Simulation summary

Calculations on Mg2ZnO3 (space group #47) with DFT (r2SCAN) yield an average volume per atom of 9.4 Å^3/atom.